{"compound": "intermetallic Y3Cu2Ga", "space_group": "P2_1/m", "system": "no spin", "method": "r2SCAN meta-GGA", "ρ_calc [g/cc]": 5.77, "cohesive energy (E_coh) [eV per atom]": 4.21, "DOS at E_F [per eV per atom]": 0.606}
{"compound": "LaSiO", "space_group": "P4/nmm", "method": "r2SCAN meta-GGA", "ρ_calc [g/cc]": 4.89, "energy relative to competing phases [meV/atom]": 287, "cohesive energy (E_coh) [eV per atom]": 5.84, "DOS at E_F [per eV per atom]": 0.41}
{"compound": "zirconium copper germanide (Zr2CuGe4)", "space_group": "Cmcm", "method": "r2SCAN meta-GGA", "ρ_calc [g/cc]": 7.39, "energy relative to competing phases [meV/atom]": -5, "cohesive energy (E_coh) [eV per atom]": 4.96, "DOS at E_F [per eV per atom]": 0.27}
{"compound": "Cu2B2SeS3", "space_group": "C2", "method": "r2SCAN meta-GGA", "ρ_calc [g/cc]": 4.57, "energy relative to competing phases [meV/atom]": 21, "cohesive energy (E_coh) [eV per atom]": 4.32}
{"compound": "sodium copper iron oxide (Na4Cu3FeO8)", "space_group": "R-3m", "method": "r2SCAN+U", "ρ_calc [g/cc]": 4.75, "energy relative to competing phases [meV/atom]": 35}
{"compound": "Na3GeTe3", "space_group": "P2_1/c", "method": "r2SCAN meta-GGA", "ρ_calc [g/cc]": 3.89, "energy relative to competing phases [meV/atom]": 9, "cohesive energy (E_coh) [eV per atom]": 2.79, "measured": "Na3GeTe3 (monoclinic): density = 3.91 g/cm³ (X-ray density)"}
{"compound": "MnP-type palladium monogermanide", "method": "r2SCAN+rVV10", "ρ_calc [g/cc]": 9.33, "energy relative to competing phases [meV/atom]": -31, "cohesive energy (E_coh) [eV per atom]": 4.69, "DOS at E_F [per eV per atom]": 0.25}
{"compound": "Ba2FeWO6 double perovskite", "space_group": "Fm-3m", "method": "r2SCAN meta-GGA", "ρ_calc [g/cc]": 7.65, "energy relative to competing phases [meV/atom]": -1, "cohesive energy (E_coh) [eV per atom]": 6.04, "DOS at E_F [per eV per atom]": 0.20}
{"compound": "intermetallic Mg2Ni2Sn", "space_group": "P4/mbm", "method": "r2SCAN meta-GGA", "ρ_calc [g/cc]": 5.72, "energy relative to competing phases [meV/atom]": 94, "cohesive energy (E_coh) [eV per atom]": 3.32, "DOS at E_F [per eV per atom]": 0.53}
{"compound": "K4ZnBi2", "space_group": "C2221", "method": "r2SCAN meta-GGA", "ρ_calc [g/cc]": 3.70, "energy relative to competing phases [meV/atom]": -30, "cohesive energy (E_coh) [eV per atom]": 1.84}
{"compound": "DyPaO4", "space_group": "I41/amd", "method": "r2SCAN meta-GGA", "ρ_calc [g/cc]": 9.87, "energy relative to competing phases [meV/atom]": -168}
{"compound": "titanium vanadium carbide (TiV2C)", "space_group": "Cmcm", "method": "GGA-PBEsol", "ρ_calc [g/cc]": 6.00, "energy relative to competing phases [meV/atom]": 60, "DOS at E_F [per eV per atom]": 0.71}
{"compound": "Ba2MnZn2As2O2", "space_group": "I4/mmm", "method": "r2SCAN meta-GGA", "ρ_calc [g/cc]": 6.14, "energy relative to competing phases [meV/atom]": 6, "cohesive energy (E_coh) [eV per atom]": 3.95, "DOS at E_F [per eV per atom]": 0.05}
{"compound": "iron nickel boride (Fe2NiB)", "space_group": "Pnma", "method": "r2SCAN meta-GGA", "ρ_calc [g/cc]": 7.72, "energy relative to competing phases [meV/atom]": 73, "cohesive energy (E_coh) [eV per atom]": 5.18, "DOS at E_F [per eV per atom]": 0.49}
{"compound": "silver copper titanium sulfide (Ag2Cu2TiS4)", "space_group": "I-42m", "system": "no spin", "method": "r2SCAN+rVV10", "ρ_calc [g/cc]": 4.91, "cohesive energy (E_coh) [eV per atom]": 4.19}
{"compound": "HgSn2As2", "space_group": "R-3m", "method": "r2SCAN+rVV10", "ρ_calc [g/cc]": 7.70, "energy relative to competing phases [meV/atom]": 93, "cohesive energy (E_coh) [eV per atom]": 2.74, "DOS at E_F [per eV per atom]": 0.29}